r2SCAN+rVV10 predicts that Sc2Te3 [R-3] has a per-atom electron population of the occupied Sc(3d) states of 1.7, a DOS-weighted average of E − E_VBM over occupied Sc 3d states of -2.52 eV, a per-atom electron population of the occupied Te(5s) states of 1.8, a DOS-weighted average of E − E_VBM over occupied Te 5s states of -10.99 eV, a per-atom electron population of the occupied Te(5p) states of 4.6 and a DOS-weighted average of E − E_VBM over occupied Te 5p states of -2.57 eV.
r2SCAN predicts that BaSr2Ca2F10 [I4/mmm] has a per-atom electron population of the occupied Ba(5p) states of 5.9, a DOS-weighted average of E − E_VBM over occupied Ba 5p states of -8.12 eV, a per-atom electron population of the occupied F(2p) states of 5.8 and a DOS-weighted average of E − E_VBM over occupied F 2p states of -0.95 eV.
r2SCAN gives SrAl(PO4)2 [P-3m1] a per-atom electron population of the occupied Al(3p) states of 0.7, an occupied Al 3p band center relative to the Fermi level of -6.10 eV, a per-atom electron population of the occupied P(3p) states of 1.0, an occupied P 3p band center relative to the Fermi level of -5.10 eV, a per-atom electron population of the occupied O(2p) states of 5.0 and an occupied O 2p band center relative to the Fermi level of -2.84 eV.
r2SCAN gives Hf3Co8Ga [R3m] a per-atom electron population of the occupied Hf(5d) states of 3.2, an occupied Hf 5d band center relative to the Fermi level of -2.86 eV, a per-atom electron population of the occupied Co(3d) states of 7.8, an occupied Co 3d band center relative to the Fermi level of -2.51 eV, a per-atom electron population of the occupied Ga(4s) states of 1.2 and an occupied Ga 4s band center relative to the Fermi level of -7.40 eV.
r2SCAN gives TiV2Mo6 [C2/m] a per-atom electron population of the occupied Ti(3d) states of 2.8, an occupied Ti 3d band center relative to the Fermi level of -1.64 eV, a per-atom electron population of the occupied V(3d) states of 3.8, an occupied V 3d band center relative to the Fermi level of -1.57 eV, a per-atom electron population of the occupied Mo(4d) states of 5.3 and an occupied Mo 4d band center relative to the Fermi level of -2.43 eV.
r2SCAN+rVV10 gives C5H4O4N2 [P21] a per-atom electron population of the occupied C(2p) states of 2.6, a DOS-weighted average of E − E_VBM over occupied C 2p states of -5.19 eV, a per-atom electron population of the occupied H(1s) states of 0.6, a DOS-weighted average of E − E_VBM over occupied H 1s states of -6.72 eV, a per-atom electron population of the occupied O(2p) states of 4.3 and a DOS-weighted average of E − E_VBM over occupied O 2p states of -4.31 eV.
r2SCAN gives CrBAsO [Pmc21] a per-atom electron population of the occupied Cr(3d) states of 4.9, an occupied Cr 3d band center relative to the Fermi level of -1.66 eV, a per-atom electron population of the occupied B(2p) states of 1.5, an occupied B 2p band center relative to the Fermi level of -6.35 eV, a per-atom electron population of the occupied As(4s) states of 1.5 and an occupied As 4s band center relative to the Fermi level of -11.71 eV.
r2SCAN gives Sr2PtCu3As4 [P-4m2] a per-atom electron population of the occupied Pt(5d) states of 9.1, an occupied Pt 5d band center relative to the Fermi level of -3.43 eV, a per-atom electron population of the occupied Cu(3d) states of 9.7, an occupied Cu 3d band center relative to the Fermi level of -3.33 eV, a per-atom electron population of the occupied As(4s) states of 1.8 and an occupied As 4s band center relative to the Fermi level of -11.38 eV.
r2SCAN+rVV10 gives CsIn2AcBr6 [R3] a per-atom electron population of the occupied Ac(5f) states of 0.4, a DOS-weighted average of E − E_VBM over occupied Ac 5f states of -2.14 eV, a per-atom electron population of the occupied Br(4p) states of 5.4 and a DOS-weighted average of E − E_VBM over occupied Br 4p states of -2.19 eV.
r2SCAN predicts that Ti5Co4Ga [P4/mmm] has a per-atom electron population of the occupied Ti(3d) states of 3.0, an occupied Ti 3d band center relative to the Fermi level of -2.18 eV, a per-atom electron population of the occupied Co(3d) states of 7.8, an occupied Co 3d band center relative to the Fermi level of -2.66 eV, a per-atom electron population of the occupied Ga(4s) states of 1.2 and an occupied Ga 4s band center relative to the Fermi level of -7.13 eV.
r2SCAN+rVV10 predicts that Au3TaTe4 [P-43m] has a per-atom electron population of the occupied Au(5d) states of 9.7, a DOS-weighted average of E − E_VBM over occupied Au 5d states of -4.52 eV, a per-atom electron population of the occupied Ta(5d) states of 4.1, a DOS-weighted average of E − E_VBM over occupied Ta 5d states of -2.65 eV, a per-atom electron population of the occupied Te(5s) states of 1.8 and a DOS-weighted average of E − E_VBM over occupied Te 5s states of -11.61 eV.
r2SCAN gives La2Ni4AgP3 [P-4m2] a per-atom electron population of the occupied Ag(4d) states of 9.7, an occupied Ag 4d band center relative to the Fermi level of -5.63 eV, a per-atom electron population of the occupied P(3p) states of 3.8 and an occupied P 3p band center relative to the Fermi level of -4.12 eV.
r2SCAN gives Pt2NiAl [Cmmm] a per-atom electron population of the occupied Pt(5d) states of 9.0, an occupied Pt 5d band center relative to the Fermi level of -4.08 eV, a per-atom electron population of the occupied Ni(3d) states of 8.8, an occupied Ni 3d band center relative to the Fermi level of -1.72 eV, a per-atom electron population of the occupied Al(3p) states of 2.3 and an occupied Al 3p band center relative to the Fermi level of -5.14 eV.
r2SCAN predicts that La4SiO8 [Pnma] has a per-atom electron population of the occupied La(5d) states of 1.1, a DOS-weighted average of E − E_VBM over occupied La 5d states of -1.97 eV, a per-atom electron population of the occupied La(4f) states of 0.2, a DOS-weighted average of E − E_VBM over occupied La 4f states of -1.08 eV, a per-atom electron population of the occupied Si(3p) states of 0.9 and a DOS-weighted average of E − E_VBM over occupied Si 3p states of -3.85 eV.
r2SCAN predicts that Pb2OClF [Cmme] has a per-atom electron population of the occupied Pb(6s) states of 1.8, a DOS-weighted average of E − E_VBM over occupied Pb 6s states of -5.37 eV, a per-atom electron population of the occupied Pb(6p) states of 1.0, a DOS-weighted average of E − E_VBM over occupied Pb 6p states of -2.60 eV, a per-atom electron population of the occupied O(2p) states of 4.9 and a DOS-weighted average of E − E_VBM over occupied O 2p states of -1.90 eV.
r2SCAN+rVV10 gives Cu3NbTe3S [R3m] a per-atom electron population of the occupied Cu(3d) states of 9.7, a DOS-weighted average of E − E_VBM over occupied Cu 3d states of -2.67 eV, a per-atom electron population of the occupied Nb(4d) states of 4.3, a DOS-weighted average of E − E_VBM over occupied Nb 4d states of -3.06 eV, a per-atom electron population of the occupied Te(5s) states of 1.8 and a DOS-weighted average of E − E_VBM over occupied Te 5s states of -11.47 eV.
r2SCAN+rVV10 predicts that CsAcCdTe3 [Cmcm] has a per-atom electron population of the occupied Cs(5p) states of 6.0, a DOS-weighted average of E − E_VBM over occupied Cs 5p states of -8.09 eV, a per-atom electron population of the occupied Cd(4d) states of 10, a DOS-weighted average of E − E_VBM over occupied Cd 4d states of -8.20 eV, a per-atom electron population of the occupied Ac(6d) states of 1.9 and a per-atom electron population of the occupied Ac(5f) states of 0.5.
r2SCAN+rVV10 predicts that C6H13N15O5 [P-1] has a per-atom electron population of the occupied C(2p) states of 2.1, a DOS-weighted average of E − E_VBM over occupied C 2p states of -6.54 eV, a per-atom electron population of the occupied H(1s) states of 0.5, a DOS-weighted average of E − E_VBM over occupied H 1s states of -7.55 eV, a per-atom electron population of the occupied O(2p) states of 4.6 and a DOS-weighted average of E − E_VBM over occupied O 2p states of -3.30 eV.
r2SCAN+rVV10 gives C10H10F6O [P-1] a per-atom electron population of the occupied F(2p) states of 5.2 and a DOS-weighted average of E − E_VBM over occupied F 2p states of -5.57 eV.
r2SCAN gives BaMg2Sn2O7 [I4/mmm] a per-atom electron population of the occupied Ba(5p) states of 5.9, a DOS-weighted average of E − E_VBM over occupied Ba 5p states of -10.85 eV, a per-atom electron population of the occupied Sn(5s) states of 0.6, a DOS-weighted average of E − E_VBM over occupied Sn 5s states of -6.88 eV, a per-atom electron population of the occupied Sn(5p) states of 0.9 and a DOS-weighted average of E − E_VBM over occupied Sn 5p states of -4.19 eV.
r2SCAN+rVV10 predicts that Y4InTe3 [Cmmm] has a per-atom electron population of the occupied Y(4d) states of 2.1, an occupied Y 4d band center relative to the Fermi level of -2.86 eV, a per-atom electron population of the occupied In(5s) states of 1.2, an occupied In 5s band center relative to the Fermi level of -5.61 eV, a per-atom electron population of the occupied In(5p) states of 2.6 and an occupied In 5p band center relative to the Fermi level of -1.31 eV.
r2SCAN+rVV10 gives C3H6N10O [P21/c] a per-atom electron population of the occupied C(2p) states of 1.8, a DOS-weighted average of E − E_VBM over occupied C 2p states of -6.61 eV, a per-atom electron population of the occupied H(1s) states of 0.5, a DOS-weighted average of E − E_VBM over occupied H 1s states of -7.94 eV, a per-atom electron population of the occupied O(2p) states of 4.4 and a DOS-weighted average of E − E_VBM over occupied O 2p states of -3.66 eV.
r2SCAN+rVV10 predicts that C9H8N2O7S [P-1] has a per-atom electron population of the occupied N(2p) states of 2.7, a DOS-weighted average of E − E_VBM over occupied N 2p states of -7.31 eV, a per-atom electron population of the occupied S(3p) states of 1.5 and a DOS-weighted average of E − E_VBM over occupied S 3p states of -6.71 eV.
r2SCAN predicts that Zr5VSb2 [I4/mcm] has a per-atom electron population of the occupied Sb(5p) states of 3.7 and an occupied Sb 5p band center relative to the Fermi level of -3.57 eV.
r2SCAN+U gives Ag2CuNiF6 [P21/c] a per-atom electron population of the occupied Ag(4d) states of 10, a DOS-weighted average of E − E_VBM over occupied Ag 4d states of -0.58 eV, a per-atom electron population of the occupied Cu(3d) states of 9.1, a DOS-weighted average of E − E_VBM over occupied Cu 3d states of -3.60 eV, a per-atom electron population of the occupied Ni(3d) states of 8.1 and a DOS-weighted average of E − E_VBM over occupied Ni 3d states of -2.47 eV.
r2SCAN gives LaNiAuSn2 [P4/nmm] a per-atom electron population of the occupied Au(5d) states of 9.6, an occupied Au 5d band center relative to the Fermi level of -4.89 eV, a per-atom electron population of the occupied Sn(5s) states of 1.4, an occupied Sn 5s band center relative to the Fermi level of -7.75 eV, a per-atom electron population of the occupied Sn(5p) states of 2.9 and an occupied Sn 5p band center relative to the Fermi level of -3.01 eV.
r2SCAN+rVV10 gives Cs6UO6 [R-3] a per-atom electron population of the occupied Cs(5p) states of 5.9, a DOS-weighted average of E − E_VBM over occupied Cs 5p states of -8.08 eV, a per-atom electron population of the occupied U(6d) states of 1.8, a DOS-weighted average of E − E_VBM over occupied U 6d states of -2.19 eV, a per-atom electron population of the occupied U(5f) states of 2.4 and a DOS-weighted average of E − E_VBM over occupied U 5f states of -1.22 eV.
r2SCAN gives SrPd6SiAs3 [P-6m2] a per-atom electron population of the occupied Pd(4d) states of 9.3, an occupied Pd 4d band center relative to the Fermi level of -3.61 eV, a per-atom electron population of the occupied Si(3p) states of 2.8, an occupied Si 3p band center relative to the Fermi level of -4.60 eV, a per-atom electron population of the occupied As(4s) states of 1.7 and an occupied As 4s band center relative to the Fermi level of -11.55 eV.
r2SCAN predicts that Hf3Mn2Fe [P4/mmm] has a per-atom electron population of the occupied Hf(5d) states of 3.2, an occupied Hf 5d band center relative to the Fermi level of -2.18 eV, a per-atom electron population of the occupied Mn(3d) states of 5.7, an occupied Mn 3d band center relative to the Fermi level of -2.31 eV, a per-atom electron population of the occupied Fe(3d) states of 6.9 and an occupied Fe 3d band center relative to the Fermi level of -1.66 eV.
r2SCAN+U predicts that Li2Mn3SnO8 [Cmc21] has a per-atom electron population of the occupied O(2p) states of 5.1 and a DOS-weighted average of E − E_VBM over occupied O 2p states of -3.62 eV.
r2SCAN predicts that Hf2Fe3Ga4 [Fmmm] has a per-atom electron population of the occupied Ga(4p) states of 2.3 and an occupied Ga 4p band center relative to the Fermi level of -3.70 eV.
r2SCAN+rVV10 gives C14H23NOSi [P-1] a per-atom electron population of the occupied C(2p) states of 3.1, a DOS-weighted average of E − E_VBM over occupied C 2p states of -3.64 eV, a per-atom electron population of the occupied O(2p) states of 4.8 and a DOS-weighted average of E − E_VBM over occupied O 2p states of -3.18 eV.